First-principles data

compound; symmetry; case; theory; remark; net magnetic moment [μB per atom]
intermetallic MnPd₂Co; I4/mmm; -; HSE12; -; 1.78
intermetallic Co₄Rh; I4/m; pressurized to 4 GPa; LDA; -; 1.20
intermetallic TaMnPt₂; I4/mmm; -; LDA; -; 0.59
MnPtSe₃S; Pm; FM configuration; LDA; -; 0.43
ordered Cr₄In₀.₅Ga₀.₅; P4/m; applied [110]–[001] shear of +4.5%; r2SCAN+SOC; -; 0.00
strontium iridium rhodium oxide (SrIrRhO₆); P312; -; PBEsol; -; 0.20
Sn2MnSe3S3; Cm; +1.5% biaxial strain in the (001) plane; LDA; -; 0.33
Hf₆MnAsP; P6̄; ferromagnetic (0001) planes stacked antiferromagnetically; optPBE-vdW; doubtful; 0.00
intermetallic Mn₄CoAl₅; P4/mmm; (001) in-plane biaxial strain of -0.5%; PBEsol; -; 0.89
MgCdCoAs₂O₈; P1; (001)-plane biaxial strain: +1.6%, cell clamped out of plane; PBEsol; -; 0.23
W2VSnS8; Imm2; -0.75% biaxial strain in the (010) plane; r2SCAN+D3(BJ); -; 0.11
manganese zinc tungsten oxide (MnZn₂WO₆); P1; uud state; PBEsol+U; -; 0.17
intermetallic CrZn₃; I4/mmm; in the ferromagnetic phase; HSE06; -; 0.91
intermetallic FeCo₃Zn₄; P4/mmm; (001) in-plane biaxial strain of +3%; OFR2; -; 0.78
mercury rhodium fluoride (HgRhF₆); R3̄; -; LDA; doubtful: the smearing may have much effect on the result; 0.11
intermetallic RuAg₂Cu₃; P3m1; (0001) in-plane biaxial strain of +1.2%; r²SCAN; doubtful; 0.18